First-principles data

KRb3Te2 [P-4m2, no. 115] was studied in HSE06, where its E_f equals -1.1 eV per atom.